Computed values

1. orthorhombic ScSi (001) on hexagonal GaN (10$\bar{1}$0): r²SCAN+rVV10 with HSE06 band edges (remark: this method failed a lab check: a barrier's change between two metals on one substrate) n-type Schottky barrier 0.81 eV, p-type Schottky barrier 2.39 eV
2. Ga in place of Ge at the interface of NiGe(001) on Ge(001), 1.03×10¹⁴ per cm²: hybrid DFT (HSE06) (remark: the Fermi level reaches a band edge; a coarse k-mesh; an idealized interface; the same calculation in r2SCAN failed its lab check) dopant-induced shift of the electron Schottky barrier -0.03 eV
3. monoclinic CuAl (001)/tetragonal CoGa$_{3}$ (001) interface: r²SCAN+rVV10 ideal work of separation (W$_{sep}$) 2.85 J m-2, closest atomic contact across the interface 2.40 Å, junction contact potential -0.17 eV
4. tetragonal MnPd (001)/fcc Cu (100) interface: r²SCAN+rVV10 ideal work of separation (W$_{sep}$) 3.07 J m-2, closest atomic contact across the interface 2.40 Å, junction contact potential 0.03 eV